First-principles data

Ca3Zn3Te2O12 in Ia-3d, Al on Zn's site; r2SCAN with HSE06 band edges (remark: further charges may be stable); unpaired-electron count n_unp at a net charge of +1: 0.00; unpaired-electron count n_unp at a net charge of 0: 1
RuOF₂ in No. 29; HSE06 hybrid DFT; calculated energy band gap of an isolated layer: 2.22 eV
trirutile cobalt(II) antimonate(100) surface, terminated by 3 O over CoSb₂, from the bulk band edges; r2SCAN+U; electron affinity (EA): 6.72 eV
Bi₄In₂S₉ in No. 165, In_Bi, defect at 4d (1/3, 2/3, 0.31), optimal synthesis conditions for its formation; r2SCAN+rVV10 with HSE06 band edges (remark: further charges may be stable); E_form at the VBM (q = 0): -0.05 eV
monoclinic hafnium(IV) oxide, Nb_Hf-N_O associate; r2SCAN meta-GGA (remark: the host may rearrange around N_O–Nb_Hf(+4); the host may rearrange around N_O(+3)); complex binding energy (N_O[+3] + Nb_Hf[+1] ⇌ (N_O-Nb_Hf)[+4], positive if bound): -0.39 eV
LaCuHf₂N₄ in No. 63, V_Cu; DD-RSH-CAM; acceptor ionization energy (0/−1): 0.00 eV; (0/−1) defect level below the bottom of the conduction band: 1.02 eV
hexagonal lanthanum sesquioxide in No. 164, Ta_La; r2SCAN with HSE06 band edges (remark: further charges may be stable); (+2/+1) defect level above the top of the valence band: 4.24 eV; (+2/+1) defect level below the bottom of the conduction band: 1.05 eV; (+1/0) defect level above the top of the valence band: 4.32 eV; donor ionization energy (+1/0): 0.97 eV; (0/−2) defect level above the top of the valence band: 4.60 eV; (0/−2) defect level below the bottom of the conduction band: 0.68 eV
C₆H₁₀Cu₂N₂₀(010) surface in No. 14, terminated by H over NH₂; r2SCAN+rVV10; magnetic moment within the atomic spheres of the uppermost Cu atoms: 0.55 μ_B
CuAlCr₄Te₈ in No. 216, neutral V_Te, Wyckoff 16e, x = 0.87, y = 0.87, z = 0.87, tellurium-rich growth conditions; r2SCAN+rVV10; formation energy E_f: 2.68 eV
TiRu4Al3 in I4/mmm, (100) surface, ending in TiRu4Al3 over TiRu4Al3; r2SCAN meta-GGA; outward relaxation of surface Al atoms relative to the slab center: -0.03 Å; outward relaxation of surface Ru atoms relative to the slab center: -0.03 Å; outward relaxation of surface Ti atoms relative to the slab center: -0.11 Å
PTeS3 in P21/c; r2SCAN+rVV10; minimum phosphorus–sulfur bond distance d_min: 1.97 Å; minimum tellurium–sulfur bond distance d_min: 2.46 Å
Ge (germanium), Crᵢ migration, charge state +1, unpaired electrons: 5; r2SCAN meta-GGA; E_m (3D): 0.41 eV
B-ditantalum pentoxide, Tiᵢ, at the allowed chemical potentials that minimize its formation energy; r2SCAN with HSE06 band edges; formation energy for E_F in the middle of the band gap: -4.31 eV
K₂LiInAs₂ in No. 64, Li_In; r2SCAN+rVV10 with HSE06 band edges (remark: further charges may be stable); (−1/−2) defect level above the top of the valence band: 0.53 eV; (−1/−2) defect level below the bottom of the conduction band: 0.88 eV
CaPdPt2O6 in Cmmm, (021) surface, ending in 2 O over O; r2SCAN meta-GGA; E_surf: 1.25 J/m²
NdCuW₂O₈(001) surface in No. 2, terminated by half a plane of Cu over O, from the bulk band edges; HSE06 hybrid DFT (remark: 4f levels left out); IP: 7.01 eV
PaHSe₂ in No. 160; r2SCAN+rVV10; ΔE_f: -1.30 eV/atom
double perovskite strontium aluminum niobate, Li_Sr; r2SCAN with HSE06 band edges; zero-phonon line for electron capture in charge state 0: 4.08 eV; reorganization energy for electron capture by the q = 0 defect: 1.08 eV; mean energy of the phonons coupled to electron capture by a center of charge 0: 63 meV; classical activation energy for non-radiative electron capture by a centre of charge 0: 2.10 eV; peak emission energy E_em for electron capture at charge 0 (if radiative): 3.01 eV; emission FWHM at room temperature for electron capture in charge state 0: 0.67 eV
johachidolite CaAlB₃O₇(010) surface, terminated by CaO over BO, from the bulk band edges; HSE06 hybrid DFT; IP: 6.54 eV
PtS₂ (platinum disulphide) in No. 166, Hᵢ, at the allowed chemical potentials that minimize its formation energy; r2SCAN+rVV10 with HSE06 band edges; formation energy for E_F in the middle of the band gap: 1.27 eV
K₆Na₃AlSb₄(10-12) surface in No. 194, terminated by half a plane of K over Sb; r2SCAN+rVV10; energy separation of unfilled surface states below the conduction-band bottom: 0.22 eV; scalar surface stress ½ Tr f (positive if tensile): 0.1 N/m
In7AlSb8 in F-43m, (110) surface, ending in In3AlSb4 over In4Sb4, from the bulk band edges; r2SCAN+rVV10; electron affinity (EA): 4.44 eV
SiC (carborundum) in No. 156, Cᵢ; r2SCAN with HSE06 band edges; unpaired-electron count n_unp at a net charge of +2: 0.00; unpaired-electron count n_unp at a net charge of +1: 1; unpaired-electron count n_unp at a net charge of 0: 2; unpaired-electron count n_unp at a net charge of -1: 1
2H-AgCoO2 in P63/mmc, interstitial H; r2SCAN with HSE06 band edges; (+1/0) defect level above the top of the valence band: 2.15 eV; donor ionization energy (+1/0): 0.61 eV
ferroelectric LiTaO3 in R3c, interstitial P; HSE06 hybrid DFT; (+5/+3) defect level above the top of the valence band: 2.85 eV; (+5/+3) defect level below the bottom of the conduction band: 2.55 eV
Ta₅N₆ in No. 193, neutral V_N, at the N-rich extreme; r2SCAN meta-GGA; formation energy E_f: 2.62 eV
monoclinic zirconium(IV) oxide in No. 14, Ti_Zr-Si_Zr associate; HSE06 hybrid DFT (remark: some electrons of Si_Zr–Ti_Zr(-2) may be the host's own); complex binding energy (Si_Zr[−1] + Ti_Zr[−1] ⇌ (Si_Zr-Ti_Zr)[−2], positive if bound): 0.17 eV
Sr₂Ca(PO₄)₂(10-11) surface in No. 166, terminated by half a plane of Ca over Sr; r2SCAN meta-GGA; offset of occupied surface levels above the VB edge: 0.31 eV; scalar surface stress ½ Tr f (positive if tensile): 0.4 N/m
MnGaSe₃ in No. 12; r2SCAN+rVV10; calculated energy band gap of an isolated layer: 0.65 eV; calculated monolayer direct band gap: 0.70 eV
KS₂O₃ (dipotassium tetrathionate) in No. 9, Hᵢ; r2SCAN with HSE06 band edges; (+1/0) defect level above the top of the valence band: 2.29 eV; donor ionization energy (+1/0): 2.82 eV; acceptor ionization energy (0/−1): 2.60 eV; (0/−1) defect level below the bottom of the conduction band: 2.51 eV
stannite Cu2CdSnS4 in I-42m, (001) surface, ending in half a plane of Cu over 2 S; r2SCAN meta-GGA; outward relaxation of surface Cu atoms relative to the slab center: -1.07 Å
GaAs (gallium monoarsenide), Mg_Ga-Cu_Ga associate; HSE06 hybrid DFT; spin magnetic moment in the -2 charge state: 1 μ_B; spin magnetic moment in the -3 charge state: 0 μ_B